Calculated properties

GdBiO3 [Cm] by r2SCAN -> mean net atomic charge of Gd from Bader analysis 2.16 e, mean net atomic charge of Bi from Bader analysis 1.79 e, mean net atomic charge of O from Bader analysis -1.32 e
MgCu9In2 [R-3m] by r2SCAN -> mean net atomic charge of Mg from Bader analysis 1.61 e, mean net atomic charge of Cu from Bader analysis -0.26 e, mean net atomic charge of In from Bader analysis 0.37 e
Rb$_2$CeBr$_4$Cl$_2$ [#12] by r2SCAN+rVV10 -> mean net atomic charge of Rb from Bader analysis 0.88 e, mean net atomic charge of Ce from Bader analysis 2.09 e, mean net atomic charge of Br from Bader analysis -0.63 e, mean net atomic charge of Cl from Bader analysis -0.66 e
MgZr2 [Cmcm] by r2SCAN -> mean net atomic charge of Mg from Bader analysis 1.20 e, mean net atomic charge of Zr from Bader analysis -0.60 e
Sc$_5$Co$_2$Pd [#140] by r2SCAN -> mean net atomic charge of Sc from Bader analysis 1.37 e, mean net atomic charge of Co from Bader analysis -2.01 e, mean net atomic charge of Pd from Bader analysis -2.82 e
U$_2$Cu$_4$As$_5$ [#139] by r2SCAN -> mean net atomic charge of U from Bader analysis 1.61 e, mean net atomic charge of Cu from Bader analysis 0.17 e, mean net atomic charge of As from Bader analysis -0.78 e
ScTa$_4$C$_5$ [#166] by r2SCAN -> mean net atomic charge of Sc from Bader analysis 1.72 e, mean net atomic charge of Ta from Bader analysis 2.04 e, mean net atomic charge of C from Bader analysis -1.98 e
Y3Os [Pnma] by r2SCAN -> mean net atomic charge of Y from Bader analysis 1.09 e, mean net atomic charge of Os from Bader analysis -3.28 e
Al$_2$CTe [#122] by r2SCAN -> mean net atomic charge of Al from Bader analysis 2.21 e, mean net atomic charge of C from Bader analysis -2.93 e, mean net atomic charge of Te from Bader analysis -1.49 e
CaIn$_2$Bi$_3$ [#15] by r2SCAN+rVV10 -> mean net atomic charge of Ca from Bader analysis 1.34 e, mean net atomic charge of In from Bader analysis 0.11 e, mean net atomic charge of Bi from Bader analysis -0.52 e
La$_5$Co$_2$Sb [#140] by r2SCAN -> mean net atomic charge of La from Bader analysis 0.99 e, mean net atomic charge of Co from Bader analysis -1.59 e, mean net atomic charge of Sb from Bader analysis -1.80 e
SrLa$_2$Mn$_2$O$_7$ [#107] by r2SCAN+U -> mean net atomic charge of Sr from Bader analysis 1.59 e, mean net atomic charge of La from Bader analysis 2.13 e, mean net atomic charge of Mn from Bader analysis 1.78 e, mean net atomic charge of O from Bader analysis -1.35 e
V$_5$Ge$_3$C [#193] by r2SCAN -> mean net atomic charge of V from Bader analysis 1.03 e, mean net atomic charge of Ge from Bader analysis -1.17 e, mean net atomic charge of C from Bader analysis -1.63 e
TlCdF$_3$ [#161] by r2SCAN -> mean net atomic charge of Tl from Bader analysis 0.89 e, mean net atomic charge of Cd from Bader analysis 1.50 e, mean net atomic charge of F from Bader analysis -0.79 e
Ba$_2$AuZn$_6$Ga [#12] by r2SCAN -> mean net atomic charge of Ba from Bader analysis 1.22 e, mean net atomic charge of Au from Bader analysis -1.18 e, mean net atomic charge of Zn from Bader analysis -0.12 e, mean net atomic charge of Ga from Bader analysis -0.51 e
TiNiGa [#189] by r2SCAN -> mean net atomic charge of Ti from Bader analysis 1.40 e, mean net atomic charge of Ni from Bader analysis -1.11 e, mean net atomic charge of Ga from Bader analysis -0.29 e
Cs$_2$LiSrCl$_5$ [#36] by r2SCAN+rVV10 -> mean net atomic charge of Cs from Bader analysis 0.86 e, mean net atomic charge of Li from Bader analysis 0.90 e, mean net atomic charge of Sr from Bader analysis 1.62 e, mean net atomic charge of Cl from Bader analysis -0.85 e
(H$_3$O)Cl·H$_2$O [#14] by r2SCAN+rVV10 -> mean net atomic charge of O from Bader analysis -1.25 e, mean net atomic charge of H from Bader analysis 0.64 e, mean net atomic charge of Cl from Bader analysis -0.73 e
Y$_2$Rh$_5$Ga$_4$ [#69] by r2SCAN -> mean net atomic charge of Y from Bader analysis 1.82 e, mean net atomic charge of Rh from Bader analysis -0.92 e, mean net atomic charge of Ga from Bader analysis 0.24 e
Sr$_3$Ir$_4$Ge$_4$ [#71] by r2SCAN -> mean net atomic charge of Sr from Bader analysis 1.40 e, mean net atomic charge of Ir from Bader analysis -1.04 e, mean net atomic charge of Ge from Bader analysis -0.01 e
C$_{12}$H$_{12}$IN$_3$O [#2] by r2SCAN+rVV10 -> mean net atomic charge of C from Bader analysis 0.21 e, mean net atomic charge of H from Bader analysis 0.12 e, mean net atomic charge of O from Bader analysis -1.22 e, mean net atomic charge of N from Bader analysis -1.00 e, mean net atomic charge of I from Bader analysis 0.19 e
Hf$_3$Co$_6$Si$_2$ [#229] by r2SCAN -> mean net atomic charge of Hf from Bader analysis 1.38 e, mean net atomic charge of Co from Bader analysis -0.56 e, mean net atomic charge of Si from Bader analysis -0.40 e
Ba$_6$Se$_3$SBr$_2$ [#12] by r2SCAN+rVV10 -> mean net atomic charge of Ba from Bader analysis 1.33 e, mean net atomic charge of Se from Bader analysis -1.52 e, mean net atomic charge of S from Bader analysis -1.57 e, mean net atomic charge of Br from Bader analysis -0.92 e
CsCuIn$_2$Br$_8$ [#148] by r2SCAN+rVV10 -> mean net atomic charge of Cs from Bader analysis 0.87 e, mean net atomic charge of Cu from Bader analysis 0.63 e, mean net atomic charge of In from Bader analysis 1.42 e, mean net atomic charge of Br from Bader analysis -0.54 e
Cs$_2$SnGeBr$_6$ [#225] by r2SCAN+rVV10 -> mean net atomic charge of Cs from Bader analysis 0.88 e, mean net atomic charge of Sn from Bader analysis 1.19 e, mean net atomic charge of Ge from Bader analysis 0.99 e, mean net atomic charge of Br from Bader analysis -0.65 e
LaPt$_3$Ga$_6$ [#11] by r2SCAN -> mean net atomic charge of La from Bader analysis 1.54 e, mean net atomic charge of Pt from Bader analysis -1.34 e, mean net atomic charge of Ga from Bader analysis 0.41 e
FrOsF$_6$ [#148] by r2SCAN -> mean net atomic charge of Fr from Bader analysis 0.98 e, mean net atomic charge of Os from Bader analysis 2.76 e, mean net atomic charge of F from Bader analysis -0.62 e
Ni$_7$Cu [#225] by r2SCAN -> mean net atomic charge of Ni from Bader analysis -0.01 e, mean net atomic charge of Cu from Bader analysis 0.06 e
SrCaMgAl [F-43m] by r2SCAN -> mean net atomic charge of Sr from Bader analysis 1.17 e, mean net atomic charge of Ca from Bader analysis 1.27 e, mean net atomic charge of Mg from Bader analysis -0.45 e, mean net atomic charge of Al from Bader analysis -1.99 e
ZrPdPtIn [#216] by r2SCAN -> mean net atomic charge of Zr from Bader analysis 1.79 e, mean net atomic charge of Pd from Bader analysis -0.82 e, mean net atomic charge of Pt from Bader analysis -1.47 e, mean net atomic charge of In from Bader analysis 0.50 e
La$_{14}$ScIn [#123] by r2SCAN -> mean net atomic charge of La from Bader analysis 0.10 e, mean net atomic charge of Sc from Bader analysis 0.16 e, mean net atomic charge of In from Bader analysis -1.62 e
Ti$_2$Pd$_5$Pt$_5$ [#12] by r2SCAN -> mean net atomic charge of Ti from Bader analysis 1.67 e, mean net atomic charge of Pd from Bader analysis -0.14 e, mean net atomic charge of Pt from Bader analysis -0.53 e